Ca$_{2}$Pt$_{3}$PdZn$_{4}$ [C222], substitutional copper on the zinc site (Cu$_{\mathrm{Zn}}$) (site 2 of 3), 1 out of 12 / N12 / density of states within about 0.4 eV of the Fermi level 0.291 states/eV per atom
TaMoSSe3 [P3m1] / optB88-vdW / density of states within about 0.4 eV of the Fermi level 0.359 states/eV per atom
Cr3Si-type Mo$_{3}$Pt / GGA-PBEsol / density of states within about 0.4 eV of the Fermi level 0.953 states/eV per atom / shear modulus (Hill average) 96.29 GPa / Young's modulus (Hill average) 260.2 GPa / elastic constant C11 532.5 GPa / elastic constant C12 171.4 GPa / elastic constant C44 61.45 GPa
Pd7BiAs2 [Fmmm], neutral Pd vacancy (10-fold site), 30-atom cell / rev-vdW-DF2 / density of states within about 0.4 eV of the Fermi level 0.483 states/eV per atom
HfZn3Ga3 [R-3m], Pb substituting for Ga, 1 in 12 / optB88-vdW / density of states within about 0.4 eV of the Fermi level 0.271 states/eV per atom
Ta4AlC3 [P63/mmc] / vdW-DF-C09 / density of states within about 0.4 eV of the Fermi level 0.313 states/eV per atom
Nb$_{3}$W$_{9}$S$_{16}$Cl$_{2}$Te$_{6}$ [Cm], widely separated impurity pair / SG4 / density of states within about 0.4 eV of the Fermi level 0.228 states/eV per atom
L12 Ag$_{3}$In, substitutional bismuth on the indium site (Bi$_{\mathrm{In}}$), 1 out of 8 / HISS (remark: doubtful) / density of states within about 0.4 eV of the Fermi level 0.279 states/eV per atom
FeCoNi$_{4}$S$_{8}$ [I$\bar{4}$m2] / rev-vdW-DF2 / density of states within about 0.4 eV of the Fermi level 0.547 states/eV per atom
UWB$_{4}$ [Cmmm], neutral tungsten monovacancy (V$_{\mathrm{W}}$), calculated in a cell of 24 atoms / vdW-DF-cx+SOC / density of states within about 0.4 eV of the Fermi level 0.865 states/eV per atom / largest spin moment on one atom 0.345 μB / largest orbital moment on one atom, in size 0.401 μB
Ba$_{2}$Ru$_{7}$O$_{18}$ [P$\bar{1}$], substitutional gold on the ruthenium site (Au$_{\mathrm{Ru}}$) (site 4 of 4), 1 out of 7 / r2SCAN+D3(BJ)-ATM (remark: doubtful) / density of states within about 0.4 eV of the Fermi level 0.309 states/eV per atom / largest spin moment on one atom 1.420 μB
ScPd$_{2}$Zn$_{3}$ [P6/mmm], substitutional platinum on the palladium site (Pt$_{\mathrm{Pd}}$), 25% Pt-doped / HSE06 / density of states within about 0.4 eV of the Fermi level 0.449 states/eV per atom